According to LAK on r2SCAN geometries, an In atom (neighbours O at 2.05, 2.06, 2.07 and 2.08 Å; nearest metal Ga at 3.31 Å; 4.29 Å from the defect) at an O vacancy (charge +1; the missing O was bonded to 3 In; nearest metals In at 2.1 Å, In at 2.4 Å, In at 3.2 Å, In at 3.3 Å and Ga at 3.5 Å) in amorphous In-Ga-Zn oxide (In:Ga:Zn = 3:2:1) (remark: not checked against measurements; a learned potential made the glass; it may ionize in a larger cell; the isotropic part lacks core polarization; this form is never the stable one in HSE06) has an A_iso(¹¹⁵In) of 278 MHz, a smallest-magnitude eigenvalue of the In-115 hyperfine matrix of 275 MHz, a principal hyperfine parameter A_ii of ¹¹⁵In (second largest in magnitude) of 276 MHz and a largest-magnitude principal value of the ¹¹⁵In hyperfine tensor of 283 MHz.
At the r2SCAN level, an In atom (neighbours O at 2.10, 2.17, 2.23, 2.25, 2.33 and 2.33 Å; nearest metal Zn at 3.27 Å; 5.01 Å from the defect) at an O vacancy (charge +1; the missing O was bonded to 2 Ga and 1 Zn; nearest metals Ga at 1.7 Å, Ga at 1.7 Å, Zn at 2.6 Å, Ga at 3.3 Å and Zn at 3.5 Å) in amorphous In-Ga-Zn-O (In:Ga:Zn = 1:3:2) (remark: not checked against measurements; a learned potential made the glass; this method's Ga and In couplings were 30 to 70% too small in two measured radicals; the isotropic part lacks core polarization; this form is never the stable one in HSE06) shows an A_iso(¹¹⁵In) of 93.6 MHz, a smallest-magnitude eigenvalue of the In-115 hyperfine matrix of 91.1 MHz, a principal hyperfine parameter A_ii of ¹¹⁵In (second largest in magnitude) of 91.5 MHz and a largest-magnitude principal value of the ¹¹⁵In hyperfine tensor of 98.3 MHz.
According to HSE06 on r2SCAN geometries, an In atom (neighbours O at 2.05, 2.08, 2.11, 2.24 and 2.26 Å; nearest metal In at 2.99 Å; 4.43 Å from the defect) at an O vacancy holding one H (charge 0; as H on metal; the missing O was bonded to 2 In and 2 Zn; nearest metals In at 1.8 Å, In at 2.2 Å, Zn at 2.3 Å, Zn at 2.5 Å and Ga at 4.0 Å) in low-density a-InGaZnO4 model with ρ = 5.24 g·cm⁻³ (remark: not checked against measurements; a learned potential made the glass; this method's Ga and In couplings were 30 to 70% too small in two measured radicals; the isotropic part lacks core polarization; this form is never the stable one in HSE06) has an A_iso(¹¹⁵In) of 55.4 MHz, a smallest-magnitude eigenvalue of the In-115 hyperfine matrix of 53.0 MHz, a principal hyperfine parameter A_ii of ¹¹⁵In (second largest in magnitude) of 53.4 MHz and a largest-magnitude principal value of the ¹¹⁵In hyperfine tensor of 59.7 MHz.
At the HSE06 on r2SCAN geometries level, an In atom (neighbours O at 2.08, 2.11, 2.12, 2.22 and 2.24 Å; nearest metal In at 3.27 Å; 4.89 Å from the defect) at an O vacancy (charge +1; the missing O was bonded to 3 In and 1 Zn; nearest metals In at 1.7 Å, Zn at 2.4 Å, In at 2.7 Å, In at 2.9 Å and In at 2.9 Å) in amorphous ternary oxide containing indium and zinc in a mole ratio of 5 to 1 (remark: not checked against measurements; a learned potential made the glass; it may ionize in a larger cell; this method's Ga and In couplings were 30 to 70% too small in two measured radicals; the isotropic part lacks core polarization; this form is never the stable one in HSE06) shows an A_iso(¹¹⁵In) of 200 MHz, a smallest-magnitude eigenvalue of the In-115 hyperfine matrix of 196 MHz, a principal hyperfine parameter A_ii of ¹¹⁵In (second largest in magnitude) of 197 MHz and a largest-magnitude principal value of the ¹¹⁵In hyperfine tensor of 207 MHz.
According to LAK on r2SCAN geometries, an In atom (neighbours O at 2.06, 2.09, 2.11, 2.11 and 2.23 Å; nearest metal Ga at 2.96 Å; 4.76 Å from the defect) at an O vacancy (charge +1; the missing O was bonded to 1 In and 2 Ga; nearest metals Ga at 1.7 Å, In at 1.9 Å, Ga at 2.5 Å, Ga at 3.3 Å and In at 3.4 Å) in amorphous In-Ga oxide (In:Ga = 1:1) (remark: not checked against measurements; a learned potential made the glass; the isotropic part lacks core polarization; this form is never the stable one in HSE06) has an A_iso(¹¹⁵In) of 32.2 MHz, a smallest-magnitude eigenvalue of the In-115 hyperfine matrix of 29.6 MHz, a principal hyperfine parameter A_ii of ¹¹⁵In (second largest in magnitude) of 29.8 MHz and a largest-magnitude principal value of the ¹¹⁵In hyperfine tensor of 37.1 MHz.
At the LAK on r2SCAN geometries level, an In atom (neighbours O at 2.05, 2.08, 2.11, 2.17 and 2.26 Å; nearest metal Zn at 3.23 Å; 4.68 Å from the defect) at an O vacancy (charge +1; the missing O was bonded to 1 In, 1 Ga and 1 Zn; nearest metals Ga at 1.6 Å, Zn at 1.7 Å, In at 2.3 Å, Zn at 3.4 Å and In at 3.5 Å) in amorphous In-Ga-Zn-O (In:Ga:Zn = 5:1:3) (remark: not checked against measurements; a learned potential made the glass; it may ionize in a larger cell; the isotropic part lacks core polarization; this form is never the stable one in HSE06) shows an A_iso(¹¹⁵In) of 90.0 MHz, a smallest-magnitude eigenvalue of the In-115 hyperfine matrix of 85.0 MHz, a principal hyperfine parameter A_ii of ¹¹⁵In (second largest in magnitude) of 85.0 MHz and a largest-magnitude principal value of the ¹¹⁵In hyperfine tensor of 99.0 MHz.
According to r2SCAN, an In atom (neighbours O at 2.07, 2.13, 2.15, 2.21, 2.27 and 2.43 Å; nearest metal Ga at 2.94 Å; 4.46 Å from the defect) at an O vacancy holding one H (charge 0; as H on metal; the missing O was bonded to 2 In and 1 Ga; nearest metals In at 2.0 Å, In at 2.1 Å, In at 3.4 Å, In at 3.5 Å and In at 3.7 Å) in amorphous ternary oxide containing indium and gallium in a mole ratio of 3 to 1 (remark: not checked against measurements; a learned potential made the glass; this method's Ga and In couplings were 30 to 70% too small in two measured radicals; the isotropic part lacks core polarization; this form is never the stable one in HSE06) has an A_iso(¹¹⁵In) of 45.1 MHz, a smallest-magnitude eigenvalue of the In-115 hyperfine matrix of 43.4 MHz, a principal hyperfine parameter A_ii of ¹¹⁵In (second largest in magnitude) of 44.0 MHz and a largest-magnitude principal value of the ¹¹⁵In hyperfine tensor of 47.9 MHz.
According to HSE06 on r2SCAN geometries, an In atom (neighbours O at 2.06, 2.07, 2.11, 2.15 and 2.23 Å; nearest metal Ga at 3.08 Å; 3.52 Å from the defect) at an O vacancy (charge +1; the missing O was bonded to 4 Ga; nearest metals Ga at 1.9 Å, Ga at 2.2 Å, Ga at 2.3 Å, Ga at 2.4 Å and Ga at 3.5 Å) in amorphous ternary oxide containing indium and gallium in a mole ratio of 1 to 5 (remark: not checked against measurements; a learned potential made the glass; it may ionize in a larger cell; this method's Ga and In couplings were 30 to 70% too small in two measured radicals; the isotropic part lacks core polarization; this form is never the stable one in HSE06) has an A_iso(¹¹⁵In) of 97.0 MHz, a smallest-magnitude eigenvalue of the In-115 hyperfine matrix of 96.0 MHz, a principal hyperfine parameter A_ii of ¹¹⁵In (second largest in magnitude) of 97.0 MHz and a largest-magnitude principal value of the ¹¹⁵In hyperfine tensor of 98.0 MHz.
According to r2SCAN, an In atom (neighbours O at 2.16, 2.19, 2.21, 2.21, 2.25 and 2.31 Å; nearest metal Zn at 3.04 Å; 4.95 Å from the defect) at an O vacancy holding one H (charge 0; as H on metal; the missing O was bonded to 1 In and 3 Zn; nearest metals Zn at 1.7 Å, In at 1.9 Å, Zn at 2.1 Å, Zn at 2.6 Å and Zn at 3.5 Å) in amorphous In-Ga-Zn-O (In:Ga:Zn = 1:1:2) (remark: not checked against measurements; a learned potential made the glass; it may ionize in a larger cell; this method's Ga and In couplings were 30 to 70% too small in two measured radicals; the isotropic part lacks core polarization; this form is never the stable one in HSE06) has an A_iso(¹¹⁵In) of 176 MHz, a smallest-magnitude eigenvalue of the In-115 hyperfine matrix of 174 MHz, a principal hyperfine parameter A_ii of ¹¹⁵In (second largest in magnitude) of 174 MHz and a largest-magnitude principal value of the ¹¹⁵In hyperfine tensor of 182 MHz.
At the HSE06 on r2SCAN geometries level, an In atom (neighbours O at 1.95, 2.03, 2.04 and 2.07 Å; nearest metal In at 3.12 Å; 4.68 Å from the defect) at an O vacancy (charge +1; the missing O was bonded to 2 In and 1 Ga; nearest metals Ga at 1.9 Å, In at 2.0 Å, In at 2.7 Å, In at 3.3 Å and In at 3.5 Å) in amorphous ternary oxide containing indium and gallium in a mole ratio of 2 to 1 (remark: not checked against measurements; a learned potential made the glass; it may ionize in a larger cell; this method's Ga and In couplings were 30 to 70% too small in two measured radicals; the isotropic part lacks core polarization; this form is never the stable one in HSE06) shows an A_iso(¹¹⁵In) of 50.0 MHz, a smallest-magnitude eigenvalue of the In-115 hyperfine matrix of 48.7 MHz, a principal hyperfine parameter A_ii of ¹¹⁵In (second largest in magnitude) of 49.2 MHz and a largest-magnitude principal value of the ¹¹⁵In hyperfine tensor of 52.1 MHz.
At the LAK on r2SCAN geometries level, an In atom (neighbours O at 2.09, 2.19, 2.26 and 2.30 Å; nearest metal Zn at 2.90 Å; 1.79 Å from the defect) with the most spin in its sphere at an O vacancy holding one H (charge 0; as H on metal; the missing O was bonded to 2 In and 2 Zn; nearest metals In at 1.8 Å, In at 2.0 Å, In at 2.5 Å, Zn at 2.5 Å and Zn at 2.8 Å) in amorphous In-Ga-Zn-O (In:Ga:Zn = 5:1:6) (remark: not checked against measurements; a learned potential made the glass; it may ionize in a larger cell; the isotropic part lacks core polarization; this form is never the stable one in HSE06) shows an A_iso(¹¹⁵In) of 2630 MHz, a smallest-magnitude eigenvalue of the In-115 hyperfine matrix of 2557 MHz, a principal hyperfine parameter A_ii of ¹¹⁵In (second largest in magnitude) of 2564 MHz and a largest-magnitude principal value of the ¹¹⁵In hyperfine tensor of 2770 MHz.
At the LAK on r2SCAN geometries level, an In atom (neighbours O at 2.12, 2.12, 2.16, 2.17 and 2.19 Å; nearest metal Zn at 2.99 Å; 4.8 Å from the defect) at an O vacancy (charge +1; the missing O was bonded to 3 In and 1 Zn; nearest metals Zn at 1.8 Å, In at 2.1 Å, In at 2.1 Å, In at 2.9 Å and In at 3.1 Å) in amorphous ternary oxide containing indium and zinc in a mole ratio of 1 to 1 (remark: not checked against measurements; a learned potential made the glass; it may ionize in a larger cell; the isotropic part lacks core polarization; this form is never the stable one in HSE06) shows an A_iso(¹¹⁵In) of 58.8 MHz, a smallest-magnitude eigenvalue of the In-115 hyperfine matrix of 57.6 MHz, a principal hyperfine parameter A_ii of ¹¹⁵In (second largest in magnitude) of 57.9 MHz and a largest-magnitude principal value of the ¹¹⁵In hyperfine tensor of 60.9 MHz.
At the HSE06 on r2SCAN geometries level, an In atom (neighbours O at 2.13, 2.14, 2.15, 2.16 and 2.18 Å; nearest metal Zn at 2.92 Å; 4.47 Å from the defect) at interstitial H (charge 0; as H on metal; nearest metals Zn at 1.8 Å, In at 2.0 Å, Zn at 2.8 Å, Zn at 2.9 Å and Zn at 3.0 Å) in amorphous In-Zn oxide (In:Zn = 1:5) (remark: a learned potential made the glass; the structure isn't a minimum in HSE06; this method's Ga and In couplings were 30 to 70% too small in two measured radicals; the isotropic part lacks core polarization; this form is never the stable one in HSE06) shows an A_iso(¹¹⁵In) of -18.4 MHz, a smallest-magnitude eigenvalue of the In-115 hyperfine matrix of -15.9 MHz, a principal hyperfine parameter A_ii of ¹¹⁵In (second largest in magnitude) of -19.5 MHz and a largest-magnitude principal value of the ¹¹⁵In hyperfine tensor of -19.7 MHz.
At the r2SCAN level, an In atom (neighbours O at 2.10, 2.18, 2.21 and 2.21 Å; nearest metal In at 3.06 Å; 1.88 Å from the defect) with the most spin in its sphere at an O vacancy holding one H (charge 0; as H on metal; the missing O was bonded to 3 In; nearest metals In at 1.9 Å, In at 2.1 Å, In at 2.5 Å, Zn at 2.6 Å and In at 3.6 Å) in amorphous In-Ga-Zn-O (In:Ga:Zn = 3:1:1) (remark: not checked against measurements; a learned potential made the glass; this method's Ga and In couplings were 30 to 70% too small in two measured radicals; the isotropic part lacks core polarization; this form is never the stable one in HSE06) shows an A_iso(¹¹⁵In) of 2537 MHz, a smallest-magnitude eigenvalue of the In-115 hyperfine matrix of 2456 MHz, a principal hyperfine parameter A_ii of ¹¹⁵In (second largest in magnitude) of 2457 MHz and a largest-magnitude principal value of the ¹¹⁵In hyperfine tensor of 2699 MHz.
At the HSE06 on r2SCAN geometries level, an In atom (neighbours O at 2.06, 2.14, 2.24, 2.24 and 2.63 Å; nearest metal Ga at 3.01 Å; 1.98 Å from the defect) with the most spin in its sphere at an O vacancy (charge +1; the missing O was bonded to 1 In, 1 Ga and 1 Zn; nearest metals Ga at 1.7 Å, In at 2.0 Å, Zn at 2.5 Å, Ga at 3.2 Å and Ga at 3.5 Å) in amorphous In-Ga-Zn-O (In:Ga:Zn = 1:4:1) (remark: not checked against measurements; a learned potential made the glass; this method's Ga and In couplings were 30 to 70% too small in two measured radicals; the isotropic part lacks core polarization; this form is never the stable one in HSE06) shows an A_iso(¹¹⁵In) of 2025 MHz, a smallest-magnitude eigenvalue of the In-115 hyperfine matrix of 1946 MHz, a principal hyperfine parameter A_ii of ¹¹⁵In (second largest in magnitude) of 1948 MHz and a largest-magnitude principal value of the ¹¹⁵In hyperfine tensor of 2182 MHz.
At the r2SCAN level, an In atom (neighbours O at 2.09, 2.12, 2.19, 2.20, 2.33 and 2.38 Å; nearest metal Ga at 3.26 Å; 6.25 Å from the defect) at an O vacancy holding one H (charge 0; as H on metal; the missing O was bonded to 1 In and 2 Ga; nearest metals Ga at 1.6 Å, Ga at 1.7 Å, In at 2.9 Å, Ga at 3.1 Å and Ga at 3.2 Å) in amorphous ternary oxide containing indium and gallium in a mole ratio of 1 to 2 (remark: not checked against measurements; a learned potential made the glass; this method's Ga and In couplings were 30 to 70% too small in two measured radicals; the isotropic part lacks core polarization; this form is never the stable one in HSE06) shows an A_iso(¹¹⁵In) of 62.6 MHz, a smallest-magnitude eigenvalue of the In-115 hyperfine matrix of 60.1 MHz, a principal hyperfine parameter A_ii of ¹¹⁵In (second largest in magnitude) of 60.5 MHz and a largest-magnitude principal value of the ¹¹⁵In hyperfine tensor of 67.2 MHz.
At the LAK on r2SCAN geometries level, an In atom (neighbours O at 2.10, 2.12, 2.17, 2.23, 2.26 and 2.35 Å; nearest metal In at 3.21 Å; 3.12 Å from the defect) at interstitial H (charge 0; as H on metal; nearest metals Zn at 1.8 Å, Zn at 1.9 Å, Zn at 2.6 Å, Ga at 2.6 Å and Zn at 3.0 Å) in amorphous In-Ga-Zn-O (In:Ga:Zn = 2:1:3) (remark: a learned potential made the glass; the structure isn't a minimum in HSE06; the isotropic part lacks core polarization; this form is never the stable one in HSE06) shows an A_iso(¹¹⁵In) of -29.9 MHz, a smallest-magnitude eigenvalue of the In-115 hyperfine matrix of -28.7 MHz, a principal hyperfine parameter A_ii of ¹¹⁵In (second largest in magnitude) of -29.8 MHz and a largest-magnitude principal value of the ¹¹⁵In hyperfine tensor of -31.2 MHz.
At the r2SCAN level, an In atom (neighbours O at 2.03, 2.08, 2.16, 2.19 and 2.21 Å; nearest metal Zn at 3.13 Å; 2.21 Å from the defect) at an O vacancy (charge +1; the missing O was bonded to 2 In, 1 Ga and 1 Zn; nearest metals Ga at 1.8 Å, In at 2.2 Å, In at 2.6 Å, Zn at 2.7 Å and Ga at 3.7 Å) in amorphous In-Ga-Zn-O (In:Ga:Zn = 3:1:2) (remark: not checked against measurements; a learned potential made the glass; it may ionize in a larger cell; this method's Ga and In couplings were 30 to 70% too small in two measured radicals; the isotropic part lacks core polarization; this form is never the stable one in HSE06) shows an A_iso(¹¹⁵In) of 84.0 MHz, a smallest-magnitude eigenvalue of the In-115 hyperfine matrix of 77.0 MHz, a principal hyperfine parameter A_ii of ¹¹⁵In (second largest in magnitude) of 77.0 MHz and a largest-magnitude principal value of the ¹¹⁵In hyperfine tensor of 99.0 MHz.
At the r2SCAN level, an In atom (neighbours O at 2.15, 2.16, 2.18, 2.23, 2.24 and 2.38 Å; nearest metal Ga at 3.04 Å; 5.19 Å from the defect) at an O vacancy (charge +1; the missing O was bonded to 1 In, 1 Ga and 1 Zn; nearest metals In at 1.9 Å, Zn at 2.2 Å, Ga at 2.8 Å, Zn at 3.1 Å and Zn at 3.3 Å) in amorphous In-Ga-Zn-O (In:Ga:Zn = 1:1:4) (remark: not checked against measurements; a learned potential made the glass; it may ionize in a larger cell; this method's Ga and In couplings were 30 to 70% too small in two measured radicals; the isotropic part lacks core polarization; this form is never the stable one in HSE06) shows an A_iso(¹¹⁵In) of 151 MHz, a smallest-magnitude eigenvalue of the In-115 hyperfine matrix of 149 MHz, a principal hyperfine parameter A_ii of ¹¹⁵In (second largest in magnitude) of 150 MHz and a largest-magnitude principal value of the ¹¹⁵In hyperfine tensor of 153 MHz.
According to r2SCAN, an In atom (neighbours O at 2.04, 2.09, 2.18, 2.18 and 2.42 Å; nearest metal Ga at 3.04 Å; 5.27 Å from the defect) at an O vacancy holding one H (charge 0; as H on metal; the missing O was bonded to 2 In, 1 Ga and 1 Zn; nearest metals In at 1.9 Å, Zn at 2.0 Å, Ga at 2.6 Å, In at 2.6 Å and Zn at 3.0 Å) in amorphous In-Ga-Zn-O (In:Ga:Zn = 1:3:6) (remark: not checked against measurements; a learned potential made the glass; this method's Ga and In couplings were 30 to 70% too small in two measured radicals; the isotropic part lacks core polarization; this form is never the stable one in HSE06) has an A_iso(¹¹⁵In) of 148 MHz, a smallest-magnitude eigenvalue of the In-115 hyperfine matrix of 136 MHz, a principal hyperfine parameter A_ii of ¹¹⁵In (second largest in magnitude) of 138 MHz and a largest-magnitude principal value of the ¹¹⁵In hyperfine tensor of 170 MHz.
At the HSE06 on r2SCAN geometries level, an In atom (neighbours O at 2.10, 2.14, 2.14, 2.19, 2.24 and 2.47 Å; nearest metal Zn at 3.01 Å; 4.21 Å from the defect) at an O vacancy (charge +1; the missing O was bonded to 1 In, 1 Ga and 1 Zn; nearest metals In at 1.9 Å, Zn at 2.3 Å, Ga at 2.6 Å, In at 3.0 Å and In at 3.2 Å) in amorphous In-Ga-Zn-O (In:Ga:Zn = 2:3:1) (remark: not checked against measurements; a learned potential made the glass; this method's Ga and In couplings were 30 to 70% too small in two measured radicals; the isotropic part lacks core polarization; this form is never the stable one in HSE06) shows an A_iso(¹¹⁵In) of 78.0 MHz, a smallest-magnitude eigenvalue of the In-115 hyperfine matrix of 77.4 MHz, a principal hyperfine parameter A_ii of ¹¹⁵In (second largest in magnitude) of 77.5 MHz and a largest-magnitude principal value of the ¹¹⁵In hyperfine tensor of 79.2 MHz.
At the HSE06 on r2SCAN geometries level, an In atom (neighbours O at 2.11, 2.15, 2.16, 2.17 and 2.20 Å; nearest metal Ga at 3.22 Å; 6.38 Å from the defect) at an O vacancy holding one H (charge 0; as H on metal; the missing O was bonded to 2 In, 1 Ga and 1 Zn; nearest metals Zn at 2.0 Å, In at 2.3 Å, In at 2.3 Å, Ga at 2.3 Å and Ga at 3.3 Å) in amorphous In-Ga-Zn-O (In:Ga:Zn = 4:1:1) (remark: not checked against measurements; a learned potential made the glass; it may ionize in a larger cell; this method's Ga and In couplings were 30 to 70% too small in two measured radicals; the isotropic part lacks core polarization; this form is never the stable one in HSE06) shows an A_iso(¹¹⁵In) of 125 MHz, a smallest-magnitude eigenvalue of the In-115 hyperfine matrix of 122 MHz, a principal hyperfine parameter A_ii of ¹¹⁵In (second largest in magnitude) of 122 MHz and a largest-magnitude principal value of the ¹¹⁵In hyperfine tensor of 130 MHz.
According to LAK on r2SCAN geometries, an In atom (neighbours O at 2.06, 2.14, 2.20 and 2.21 Å; nearest metal Ga at 2.97 Å; 1.89 Å from the defect) with the most spin in its sphere at an O vacancy (charge +1; the missing O was bonded to 1 In and 2 Ga; nearest metals Ga at 1.8 Å, In at 1.9 Å, Ga at 2.9 Å, In at 3.0 Å and Zn at 3.3 Å) in amorphous In-Ga-Zn-O (In:Ga:Zn = 4:2:3) (remark: not checked against measurements; a learned potential made the glass; the isotropic part lacks core polarization; this form is never the stable one in HSE06) has an A_iso(¹¹⁵In) of 2722 MHz, a smallest-magnitude eigenvalue of the In-115 hyperfine matrix of 2640 MHz, a principal hyperfine parameter A_ii of ¹¹⁵In (second largest in magnitude) of 2644 MHz and a largest-magnitude principal value of the ¹¹⁵In hyperfine tensor of 2881 MHz.
According to HSE06 on r2SCAN geometries, an In atom (neighbours O at 2.12, 2.12, 2.18 and 2.30 Å; nearest metal Zn at 3.00 Å; 2.17 Å from the defect) with the most spin in its sphere at an O vacancy (charge +1; the missing O was bonded to 1 In and 3 Zn; nearest metals In at 2.2 Å, Zn at 2.4 Å, Zn at 2.5 Å, Zn at 2.6 Å and Zn at 3.3 Å) in amorphous ternary oxide containing indium and zinc in a mole ratio of 1 to 2 (remark: not checked against measurements; a learned potential made the glass; the structure isn't a minimum in HSE06; it may ionize in a larger cell; this method's Ga and In couplings were 30 to 70% too small in two measured radicals; the isotropic part lacks core polarization; this form is never the stable one in HSE06) has an A_iso(¹¹⁵In) of 3959 MHz, a smallest-magnitude eigenvalue of the In-115 hyperfine matrix of 3869 MHz, a principal hyperfine parameter A_ii of ¹¹⁵In (second largest in magnitude) of 3877 MHz and a largest-magnitude principal value of the ¹¹⁵In hyperfine tensor of 4130 MHz.